First-principles data

orthorhombic NaPF4 (space group #63) by PBE+D3(BJ) → average electron effective mass 1.48 mₑ
orthorhombic Pb2TiSnO6 (space group #25), sheared by +3.6% between the [010] and [001] axes by DFT (r2SCAN) → average electron effective mass 0.62 mₑ
Ba3HfTi2O9 (space group Amm2), +2.4% uniaxial strain along [001], other dimensions held by DFT (r2SCAN) → average electron effective mass 0.96 mₑ
BaMgTe2O7 (space group Ama2), +3% uniaxial strain along [100] by DFT-PBE → average electron effective mass 1.18 mₑ
hexagonal GaB5N3P3 (space group #187), at a pressure of 1.5 GPa by DFT (LDA) → average electron effective mass 0.34 mₑ
MoSSe (space group P-6m2) by DFT-PBE → average electron effective mass 0.65 mₑ
tetragonal SnHfO4 (space group #88), using the SnGeO4 cell parameters by revTPSS → average electron effective mass 0.38 mₑ
orthorhombic NaGe3P3 (space group #26) by DFT-PBEsol → average electron effective mass 0.37 mₑ